Compound; Space group; Case; Theory; Remark; Result
vacant oxygen site near the boundary between the HfO₂ overlayer and indium-terminated InP(001); -; 2.1 Å into the amorphous HfO2 from interface 1, the upper cation-terminated (001) face of InP against HfO2, at a site bonded to 3 Hf; r²SCAN; "one site in one model; one charge is only metastable; includes a wider rearrangement of the stack; not converged with the cell's size; a lower structure may be missing; the same calculation in HSE06 missed its lab check"; thermodynamic charge transition level ε(+2/+1) referenced to the InP valence band maximum 3.44 eV
w-Al₀.₈₆B₀.₁₄N(0001) capacitor (W(111) electrodes, shorted, V = 0); -; 8 cation layers thick, ordered alloy with zigzag minority-cation chains, bcc W strained to match the film, abrupt interfaces, single domain; LDA on r2SCAN+rVV10 geometries; not checked against measurements; electric field across the film thickness (negative when opposing the polarisation) -3.7 MV/cm
bilayer of HfSSe (S-Hf-Se from the bottom) on GaSe midway between AbbA BcA and AbbA CaB stacking; -; stacking written from the bottom layer up, anion sites capitalized, lattice mismatch fully accommodated by strain; HSE06-D3(BJ) on r2SCAN+rVV10 geometries; not checked against measurements; electrostatic potential offset between vacuum plateaus (top minus bottom) -53.7 mV
bond-breaking step HCOOH* → CHOH* + O* on oxygen-precovered ruthenium (101̄5), 8.9 O nm⁻²; -; 1.35 nm² of surface per periodic cell; harmonic transition-state theory on r2SCAN+rVV10//rev-vdW-DF2; "the same calculation in rev-vdW-DF2 missed its lab check on clean surfaces' barriers; the layer rearranges into a higher form than its reference, and a lower one may exist; the barrier may be too high, as the path starts above the reactants' lowest state; the search may have missed a lower arrangement of the layer"; log10(k_rev/s⁻¹) at 300 °C, per site at unit coverages 4.0
MgZn₇Se₈; F4̄3m; Cr_Zn, ordered alloy, Wyckoff position 4b, coordinated by 4 Se at an average distance of 2.47 Å; r2SCAN with HSE06 band edges; "such peaks were too low in GaN; this method missed its lab check on levels"; peak photon energy emitted if electron capture by the +1 charge state is radiative 1.39 eV
amorphous SnO₂ containing an H_i defect; -; averaged over sites; r2SCAN + transition-state theory; "a learned potential made the glass; not checked against measurements; only 6 of 18 sites gave a value; in r2SCAN it would probably ionise first at some sites"; "log10 k_hop(100 °C) in s⁻¹, minimum-E_a H migration between metal cations, defect charge -1 2.2; log10 k_hop(250 °C) in s⁻¹, minimum-E_a H migration between metal cations, defect charge -1 5.2; log10 k_hop(400 °C) in s⁻¹, minimum-E_a H migration between metal cations, defect charge -1 6.8"
amorphous In-Ga-Zn oxide (In:Ga:Zn = 1:3:2); -; "O atom (neighbours Ga at 1.94 Å (which has 4 O), Zn at 1.98 Å (4 O), Ga at 1.99 Å (6 O); 2.19 Å from the defect) at an O vacancy (charge 0; the missing O was bonded to 3 Ga; nearest metals Ga at 1.6 Å, Ga at 2.5 Å, Zn at 2.6 Å, Ga at 2.6 Å and Ga at 3.3 Å), 1 eV broadening, energy scale calibrated to ZnO's measured peak"; r2SCAN with a full core hole; "such values missed their lab check; a learned potential made the glass"; "X-ray absorption onset E_onset at the O K edge (0.25 Mb criterion) 531.85 eV; spectral centroid E_c of the oxygen K-edge absorption in the range 528 to 548 eV 538.51 eV; X-ray absorption peak energy E_p (O K edge, 1st of 3 peaks) 533.9 eV; energy of the 2nd of 3 maxima in the oxygen K-edge X-ray absorption spectrum 536.4 eV; energy of the 3rd of 3 absorption maxima at the oxygen K edge 540.3 eV"
amorphous SiO₂ bearing 2.1 trimethylsiloxy (OSiMe3) groups and 2.1 OH groups per nm²; -; recoil ejection of OH from the surface, center-of-mass impulse on OH along the outward normal, with its O atom 4.09 Å below the highest atom and 1 O-Si bond to the substrate, cell area 1.45 nm², T = 0 K; r2SCAN molecular dynamics; "not checked against measurements; may be off, as the trajectory didn't conserve energy well; a learned potential made the glass; the threshold for a recoil of one of its atoms alone could be quite different"; "E_th for recoil ejection 8.11 eV; threshold recoil energy divided by the unrelaxed removal energy 1.34"
aqueous cleavage of the Ti-N bond of Ti(OH)3-NHTi(OH)3 (a cluster model of the oxidised surface of a nitride of Ti) by oxalic acid; -; 3 additional explicit water molecules, 1 M etchant, pathway in which the metal first binds the incoming group; ωB97M-V/C-PCM//B3LYP-D4; "this method missed its lab check; includes the metal's uptake of water; the metal may hold too few waters; forms with a further bridge, which can be much lower, were left out"; "free energy of the pre-reaction complex with respect to the isolated reactants at 25 °C -63.0 kJ/mol; first transition-state free energy referenced to the reactants at infinite separation (titanium–oxygen bond formation, 25 °C) -35.3 kJ/mol; Gibbs energy change at 25 °C from the separated reactants to the first intermediate (bond uncleaved, metal bearing a new group other than water) -71.2 kJ/mol; ΔG of TS2 vs. separated reactants (Ti–O formation, 25 °C) -25.3 kJ/mol; Gibbs energy ΔG of the Ti–N bond-breaking transition state TS3 at 25 °C referenced to infinitely separated reactants -83.1 kJ/mol"
reaction Co(CH3CH(CH3)NCHCNCH(CH3)CH3)* → Co* + CH3CH(CH3)NCHCNCH(CH3)CH3* on Co/Si-terminated CoSi(100) precovered with 12.8 Si per nm²; -; 1.56 nm² of surface per periodic cell; RPBE//rev-vdW-DF2; "the surface itself rearranges; the layer rearranges into a higher form than its reference, and a lower one may exist; the path may rise further; only an estimate, as no saddle converged"; reverse activation energy relative to the separately adsorbed products 1.82 eV
bare (110)-oriented Mo; -; "band of the up-and-down vibration of H bonded to three Mo (mixed with the in-plane vibration of H bonded to three Mo; one mode per cell) at the reacting site after the step AlHMe2 → AlMe2* + H*, cell covering 1.1 square nanometres"; rev-vdW-DF2; "not checked against measurements; the product may have lower forms"; I_IR per cell (E ⊥ surface) 0.2 km/mol
(2×2) reconstruction of clean GaAs(111)A; -; neutral Bi atom on As's site, cell cross-section 1.66 nm² parallel to the surface; RPBE//r2SCAN+rVV10; r2SCAN+rVV10 missed its lab check; "sixth-to-second-layer segregation energy for the fourfold site, negative if favorable -0.31 eV; segregation energy L6 → L2 (3-fold), negative = favourable -0.69 eV; ΔE_seg (L6 → L4), <0 favourable -0.12 eV"